Calculated properties

With B3LYP-D4/C-PCM with no outer waters, we obtain for [Zn(SO4)2(H2O)4]²⁻(aq) (octahedral, singlet, ligand bound by 2 sulfuryl O; ligand, in any protonation state: sulfate) a bond length from Zn to the ligand's sulfuryl O of 2.088 Å, a shortest zinc–water bond length of 2.153 angstrom and a largest Zn–Ow bond distance of 2.162 angstrom.